Compound  Symmetry  Case  Functional  Result
double perovskite Sr₂InTaO₆  -  Pr on the Sr site (PrSr)  r2SCAN with HSE06 band edges  PL FWHM (300 K, hole capture, initial charge 0) 0.68 eV
α-Al₂O₃  R3̄c, #167  Ca on the Al site next to La on the Al site (CaAl–LaAl)  r²SCAN  E_bind for Ca_Al⁺ + La_Al⁺ ⇌ (Ca_Al-La_Al)²⁺ (positive = bound) 0.38 eV; E_bind for Ca_Al⁰ + La_Al⁰ ⇌ (Ca_Al-La_Al)⁰ (positive = bound) 0.78 eV; E_bind for Ca_Al⁻ + La_Al⁰ ⇌ (Ca_Al-La_Al)⁻ (positive = bound) 0.22 eV
BeSiSb2  I-42d  (001) surface, ending in half a plane of Sb over BeSi  r2SCAN+rVV10  specific surface energy 1.10 J/m2
Al₂CS  I4̄2d, #122  (001) surface plane, a half layer of Al termination above CS  r²SCAN  specific surface energy 2.54 J/m2